DFT results

Crystal	Space group	System	Functional	Remark	E_f [eV]
BiIrSc	F-43m	neutral vacancy on the Ir sublattice, 24-atom cell, from the pure elements	HSE06	doubtful: it includes the strain energy of another functional's geometry	1.13
Cu2Pt7Ba3	R-3m	neutral vacancy on the Ba sublattice (20-fold site), 36-atom cell, from the pure elements	PBEsol	-	3.90
RuSrP	P4/nmm	neutral Ru interstitial, 24-atom cell, from the pure elements	vdW-DF3-opt2	doubtful: it includes the strain energy of another functional's geometry	1.63
ordered Ge0.875Si0.125	Pm	neutral vacancy on the Si sublattice, 32-atom cell, Si-rich	HSE06	doubtful: it includes the strain energy of another functional's geometry	3.12
HgSnCs2Br6	Fm-3m	neutral Sn interstitial, 40-atom cell, from the pure elements	LDA	doubtful	1.79
Pb7S3Se4	C2/m	neutral Se-on-S antisite (site 2 of 2), 28-atom cell, from the pure elements	HSE06	doubtful: it includes the strain energy of another functional's geometry	-0.14
RbScHgBr6	P312	neutral H interstitial, 27-atom cell, from the pure elements	vdW-DF3-opt1	doubtful: it includes the strain energy of another functional's geometry	1.26
Cu4Au5Mg	P4/mmm	neutral vacancy on the Mg sublattice, 40-atom cell, from the pure elements	PET-OMat-S (machine-learned potential)	-	1.84
Zn6Au3Ca2	P31m	neutral Ca-on-Zn antisite (8-fold site), 33-atom cell, from the pure elements	SOGGA	doubtful: it includes the strain energy of another functional's geometry	0.52
Ge5Si2C	Cmm2	neutral C vacancy, 32-atom cell, from the pure elements	optPBE-vdW	doubtful: it includes the strain energy of another functional's geometry	-0.79
Ga2Cd3GeO8	Cm	neutral vacancy on the Cd sublattice (site 2 of 3), 28-atom cell, from the pure elements	SevenNet-l3i5 (machine-learned potential)	-	3.50
Rb2Pt3S4	Fmmm	neutral S interstitial, 36-atom cell, from the pure elements	LDA	doubtful: it includes the strain energy of another functional's geometry	-0.31
ordered Ba0.5Ca0.5PtGa	P-3m1	neutral vacancy on the Ca sublattice, 24-atom cell, from the pure elements	r2SCAN+SOC	-	3.00
Pd5Au2Al	I4/mmm	neutral Pd vacancy (next to 4 Al and 8 Pd), 32-atom cell, from the pure elements	vdW-DF	doubtful: it includes the strain energy of another functional's geometry	0.14
ordered In0.875Ga0.125Se0.75S0.25	P1	neutral vacancy on the In sublattice (site 5 of 7), 32-atom cell, from the pure elements	PET-OMat-S+D3(BJ) (machine-learned potential)	-	2.04
MgNi6Ga8	R-3	neutral Ni-on-Ga antisite (11-fold site), 30-atom cell, from the pure elements	r2SCAN	-	1.28
GaFe2Sr3O9	P-3m1	neutral vacancy on the Sr sublattice (site 1 of 2), 45-atom cell, from the pure elements	PBEsol	-	8.17
ordered Ga0.75Al0.25Se0.625S0.375	P3m1	neutral interstitial H atom, 48-atom cell, from the pure elements	PET-OMAD-S+D3(BJ) (machine-learned potential)	doubtful	0.85
SnNiNb	P6_3/mmc	neutral Sn-on-Nb antisite, 36-atom cell, from the pure elements	HSE06	doubtful: it includes the strain energy of another functional's geometry	0.86
PdZrSc2	P4/mmm	neutral vacancy on the Sc sublattice, 32-atom cell, from the pure elements	r2SCAN	-	2.39
VPt2S4Te2	P-1	neutral Pt vacancy, 36-atom cell, from the pure elements	rVV10	-	2.47
CrW5N6	P3m1	neutral W-on-Cr antisite, 48-atom cell, from the pure elements	PBEsol	-	1.28
ordered In0.75Al0.25As	P3m1	neutral As-on-Al antisite, 32-atom cell, from the pure elements	r2SCAN	-	2.15
ordered NbWGe1.5Si2.5	Pmm2	neutral vacancy on the Nb sublattice (next to 2 Ge and 8 Si), 24-atom cell, from the pure elements	r2SCAN	-	4.02
Ni5CoFe2	Pbam	neutral vacancy on the Ni sublattice (site 3 of 3), 32-atom cell, from the pure elements	PBEsol	-	1.99
GaMnLa3S7	P6_3	neutral interstitial H atom, 24-atom cell, from the pure elements	r2SCAN	not the ground state	1.89
PdGa4Al	I4/mcm	neutral Ga-on-Al antisite, 24-atom cell, from the pure elements	PBEsol	-	0.19
Sn4GeSi7	Cm	neutral vacancy on the Sn sublattice (site 4 of 4), 36-atom cell, from the pure elements	LDA	doubtful: it includes the strain energy of another functional's geometry	1.00
Al9Ni2Sr	P6/mmm	neutral vacancy on the Al sublattice (10-fold site), 24-atom cell, from the pure elements	rSCAN	doubtful: it includes the strain energy of another functional's geometry	1.02
AlAuS2	P2/c	neutral vacancy on the S sublattice, 32-atom cell, from the pure elements	SevenNet-l3i5 (machine-learned potential)	-	1.44
Y5TeSe5	P-1	neutral vacancy on the Y sublattice (site 2 of 3), 33-atom cell, from the pure elements	HSE06	doubtful: it includes the strain energy of another functional's geometry	1.37
BaTiO3 (barium titanate)	C2/m	neutral vacancy on the O sublattice (site 2 of 3), 30-atom cell, from the pure elements	PBEsol	-	5.73